crystal, symmetry, case, theory, surface energy [J/m²]
InBaCsTe3, #63, (010) surface, r2SCAN+rVV10, 0.20